Computed values

Q: What does r2SCAN, for one domain at 0 K give for rhombohedral ScGaO3 (R3c, #161)?
A: The size of the longitudinal piezoelectric coefficient d along c is 6.5 pC/N.

Q: What does LDA give for tetragonal LaCoSb2 (P4/nmm, #129) (remark: the magnetic order is undecided)?
A: The largest atomic moment is 0.70 μB, the magnetisation is 0.00 T, the size of the spin polarisation at Fermi level is 0.00 % and the lead of parallel spins over the best other order is 0.0 meV per magnetic atom.

Task: estimate the r²SCAN result for tetragonal HgNbO3 (P41212, #92).
Answer: net magnetic moment 0.00 μB/atom

Task: estimate the r2SCAN+DMFT at 600 K with a fixed double counting, paramagnetic, with an assumed rate for phonons result for Ta9Fe11Sb10 (P-4m2) (double counting: fixed, bands: r2scan, kelvin: 600).
Answer: resistivity at 600 K by DMFT 2332 μΩ cm and paramagnet's Seebeck coefficient at 600 K by DMFT -35 μV/K

Task: estimate the r2SCAN+U, with HSE06's ε∞ result for Na3CaFe2(PO4)3 (R-3c).
Answer: highest vibration at Γ, with the longitudinal shift 1195 cm⁻¹

Task: estimate the Boltzmann equation in r2SCAN result for monoclinic ordered Mg0.25Zn0.75Sb (P21, #4) (temperature: 300).
Answer: mean lattice thermal conductivity at 300 K by the Boltzmann equation in r2SCAN 1.83 W/(m K), lattice thermal conductivity in its worst direction at 300 K by the Boltzmann equation in r2SCAN 1.72 W/(m K), ratio of the best direction's lattice thermal conductivity to the worst's at 300 K by the Boltzmann equation in r2SCAN 1.12, mean width of the phonons, as a share of their frequency, at 300 K by the Boltzmann equation in r2SCAN 3.82 % and share of the lattice thermal conductivity that is tunnelling between modes at 300 K by the Boltzmann equation in r2SCAN 8.40 %

Q: What does r2SCAN+rVV10 give for cubic Cs4HfSe4 (P-43n, #218)?
A: The net magnetic moment is 0.00 μB/atom.

Q: What does r²SCAN give for triclinic Mg6ZnBe5Si6O24 (P1, #1)?
A: The formation energy is -2.95 eV/atom.